DFT results

Calculations on a Cl atom (bonded to Hf; one of 2 alike) of intact adsorbed HfCl4 on (001)-oriented monoclinic HfO<sub>2</sub> after surface hydroxylation (7.6 × 10¹⁴ OH/cm² in bridging sites) (areal coverage of 0.95 per square nanometer) with HSE06 ΔSCF on r2SCAN+rVV10 geometries (remark: its lab check passed, but had no case like this; partly dissociated, with a bond stretched by over 18%) yield a core-level Cl 2p3/2 binding energy (from the vacuum level of the adsorbate-free surface, calibrated to one measured line) of 203.02 eV.

Calculations on a Cl atom (in Cl2H2NV; bonded to V; one of 2 alike) of the adsorbed product of the step O-VCl3* + NH3 → O-VCl2(NH2)* + HCl (earlier: VCl4 binds at O-H and loses Cl as HCl) on hydroxylated α-cristobalite SiO<sub>2</sub>(101) (single silanols, 4.9 OH/nm²) (areal coverage of 0.61 per square nanometer) with r2SCAN ΔSCF on r2SCAN+rVV10 geometries (remark: its lab check passed, but had no case like this; the product may have lower forms) yield a core-level Cl 2p3/2 binding energy (from the vacuum level of the adsorbate-free surface, calibrated to one measured line) of 204.89 eV.